Simulation summary

## tetragonal AlRh7Ni6Ag2 (space group I-42m)
GGA-PBEsol results
volume: 12.7 Å³ per atom